Computed values

Calculations on Mg4LaZn in Pmma with PET-OMAD-S (machine-learned potential) yield a modulus of rigidity (Hill average) of 19.21 GPa, a polycrystalline Young's modulus (Hill) of 49.70 GPa, a νH of 0.294, a vL (polycrystal) of 4.324 km s⁻¹, a transverse acoustic velocity vT in polycrystalline form of 2.336 km s⁻¹ and a Debye temperature ΘD from the average sound velocity of 270.2 K.
With vdW-DF-cx, we obtain for As1 Ca1 Rh1 in P2_13 a density of states within about 0.4 eV of the Fermi energy of 0.349 states/eV per atom.
Calculations on Al3 As1 Ga2 Sb4 in Cm (-1% uniaxial strain along [010]) with r²SCAN (remark: doubtful) yield a me* of 0.16 m_e.
Measurements on Ta2AlC (P63/mmc) find a shear modulus of 121 GPa (211 MAX phase) and a Young's modulus of 292 GPa (211 MAX phase). With HSE06, we obtain for Ta2AlC MAX phase a density of states within about 0.2 eV of the Fermi energy of 0.281 states/eV per atom, a modulus of rigidity (Hill average) of 128.8 GPa, a polycrystalline Young's modulus (Hill) of 320.0 GPa, a stiffness matrix element C11 of 355.0 GPa, a stiffness matrix element C12 of 142.2 GPa and a stiffness matrix element C13 of 129.5 GPa.
With optPBE-vdW, we obtain for Ni8AgAu3 in P-6m2 a heat of formation of 0.24 eV per atom.
With r²SCAN, we obtain for As4 Ga1 In3 in I4/mmm (+1.6% biaxial strain in the (001) plane, other dimensions held) a density of states within about 0.2 eV of the Fermi energy of 0.558 states/eV per atom, a strain-induced change in total energy of 6.107 meV/atom and an average of the two in-plane principal stresses (tension taken as positive) of 2.660 GPa.
Calculations on Hf2ZnAl in P4/mmm with LDA yield a mean atomic volume of 17.2 A^3/atom.
Calculations on Ca4 O8 Si1 Ti1 in Cmmm with rigid-ion Morse (force field) (remark: without LO-TO splitting) yield a highest Γ-point phonon frequency of 959 cm⁻¹.
With r²SCAN, we obtain for Ba1 Ni1 O5 Pd1 Y1 in P4mm (at 5 GPa) a unit cell dimension a of 3.884 angstrom, a cell parameter along the c axis of 7.411 angstrom, a volumetric mass density of 7.002 g/cm³, an average nearest-neighbor distance of 2.079 angstrom, a shortest Ba–neighbor distance in the first coordination shell of 2.748 angstrom and a longest Ba–X distance (X = first-shell neighbor) of 2.948 angstrom.
With PBEsol, we obtain for Co1 Si1 V1 in R-3m a modulus of rigidity (Hill average) of 86.21 GPa, a polycrystalline Young's modulus (Hill) of 225.3 GPa, a stiffness matrix element C11 of 292.8 GPa, a stiffness matrix element C12 of 148.0 GPa and a stiffness matrix element C13 of 142.8 GPa.
With r²SCAN, we obtain for Mg1 Se3 Sn2 in C2/m (Immm order) a calculated energy band gap of 0.28 eV.
Calculations on Ir3 Mo1 in P6_3/mmc with rVV10 yield a density of states within about 0.2 eV of the Fermi energy of 0.608 states/eV per atom.
Calculations on Ru1 Zn7 in Fm-3m with r²SCAN yield a volumetric mass density of 8.413 g/cm³, an average nearest-neighbor distance of 2.691 angstrom, a unit cell dimension a of 7.612 angstrom and an average of the 12 shortest interatomic distances from the Zn site of 2.691 angstrom.
With r²SCAN, we obtain for Cd1 Pb1 Sn2 Te4 in I4/mmm a calculated energy band gap of 0.00 eV.
Calculations on LaP2 in Fm-3m with HSE06 yield a heat of formation of -0.23 eV per atom.
With vdW-DF, we obtain for LiScSn2O6 in R3 a calculated energy band gap of 2.02 eV.
With LDA, we obtain for C4H10S in P1 a me* of 0.89 m_e.
Calculations on O3 S1 Zn4 in I-42m (-1.6% uniaxial strain along [110]) with optB88-vdW yield a calculated energy band gap of 0.98 eV.
With r²SCAN, we obtain for Cu2 In2 O5 Se2 Sr3 in I4/mmm a heat of formation of -1.90 eV per atom.
Calculations on C6H6N2O4S in Cc (at 4.5 GPa) with HSE06+D3 yield a calculated Eg^dir of 3.519 eV.
Calculations on HfNb2MoC4 in C2/m (-0.75% uniaxial strain along [001]) with r²SCAN yield a unit cell dimension a of 10.52 angstrom, a lattice parameter b of 3.172 angstrom, a cell parameter along the c axis of 5.471 angstrom, a volumetric mass density of 9.388 g/cm³, an average nearest-neighbor distance of 2.214 angstrom and a shortest Nb–neighbor distance in the first coordination shell of 2.195 angstrom.
Calculations on Ga1 Mo1 Pt1 in Cmmm (+2% uniaxial strain along [100]) with r²SCAN yield a mean atomic volume of 15.3 A^3/atom.
Calculations on Al6 K1 in Pm-3m with N12 yield a νH of 0.423.
With r²SCAN, we obtain for Mg1 O6 P2 in P-31m a stiffness matrix element C13 of 55.69 GPa, a stiffness matrix element C33 of 252.4 GPa, a stiffness matrix element C44 of 77.70 GPa, a νH of 0.229, a vL (polycrystal) of 9.553 km s⁻¹ and a transverse acoustic velocity vT in polycrystalline form of 5.661 km s⁻¹.
With TM, we obtain for Al10 Au3 Cu2 Pt1 in Amm2 a density of states within about 0.4 eV of the Fermi energy of 0.317 states/eV per atom.
With RPA@r2SCAN, we obtain for Al1 Ga1 Ir2 in Fm-3m (remark: doubtful: it includes the strain energy of another functional's geometry) a heat of formation of -0.70 eV per atom.
With SevenNet-l3i5 (machine-learned potential), we obtain for WRu4NiAl2 in R-3m a modulus of rigidity (Hill average) of 64.60 GPa, a polycrystalline Young's modulus (Hill) of 177.2 GPa, a stiffness matrix element C11 of 344.7 GPa, a stiffness matrix element C12 of 183.6 GPa, a stiffness matrix element C13 of 164.2 GPa and a stiffness matrix element C33 of 354.0 GPa.
Calculations on Sc2Sb2Se3Te3 in Pm (at 4 GPa) with HSEsol yield a calculated energy band gap of 0.48 eV.
With PBEsol+D3(BJ), we obtain for NaAlSi in P4/nmm (-1% biaxial strain in the (001) plane) a density of states within about 0.2 eV of the Fermi energy of 0.166 states/eV per atom, a strain-induced change in total energy of 1.719 meV/atom and an average of the two in-plane principal stresses (tension taken as positive) of -1.240 GPa.
With PBEsol+DMFT, we obtain for TiRhCoGa in I-4m2 a calculated energy band gap of 0.00 eV.
Calculations on C4H9N5 in C2/c (-1.5% biaxial strain in the (001) plane) with r2SCAN+D3(BJ) (remark: doubtful) yield a hole eff. mass (directional harmonic avg.) of 3.701 m_e.
With PET-OMat-S (machine-learned potential), we obtain for C4 Nb1 Zr4 in I4/m a bulk modulus B of 183 GPa.